First-principles data

The Ta$_{Ti}$ defect (site 2 of 2) in Ti$_4$InC$_2$P (P-6m2) (sublattice concentration 1/16) was studied in LDA (remark: doubtful: it includes the strain energy of another functional's geometry), where its substitution energy equals 0.22 eV. Within HSE06, the (11-20) surface plane of Ag$_2$Cu$_7$ (P-31m) (film thickness 4.6 Å) is found to have a calculated band gap of 0.00 eV. Pb$_2$CdSnTe$_4$ (P4mm) was studied in AM05, where its density of states within about 0.4 eV of the Fermi level equals 0.182 states/eV per atom. Within BEEF-vdW, the (0001) surface plane of TiTa$_6$Nb$_2$ (P-3m1) (film thickness 17.0 Å) is found to have a work function of 3.96 eV. The (1 1 0) surface plane of V$_5$Cr$_4$Ni (P4/mmm) (film thickness 6.1 Å) was studied in HSEsol, where its work function equals 4.99 eV. Within HSE06, Mg$_2$HgSe$_3$ (Cc) is found to have a calculated widest gap near the Fermi level of 2.151 eV and a calculated gap between filled and empty levels of 2.151 eV. Within HSE06, the (1 1 0) surface plane of RbKS (Pnma) (film thickness 10.6 Å) is found to have an electron affinity of 1.13 eV. Within TASK, ZnGa$_2$S$_2$Te$_2$ (P1) (remark: doubtful) is found to have a mean electron effective mass of 0.31 electron masses.